Computed values

Q: What does PET-OMat-S+D3(BJ) (machine-learned potential) give for B1 MgO?
A: The G$_H$ is 127.6 GPa, the Young's modulus (Voigt–Reuss–Hill average) is 301.2 GPa, the single-crystal elastic constant C11 is 300.4 GPa, the single-crystal elastic constant C12 is 85.31 GPa, the single-crystal elastic constant C44 is 143.1 GPa and the ν$_H$ is 0.180.
Measurements on it find a shear modulus of 131 GPa (periclase, 298 K, VRH aggregate from single-crystal moduli), a Young's modulus of 303.4 GPa (ceramic), a C11 of 286 GPa (periclase, single crystal, 298 K), a C12 of 95.36 GPa (single crystal, 298 K), a C44 of 156.13 GPa (single crystal, 298 K) and a Poisson's ratio of 0.18 (298 K).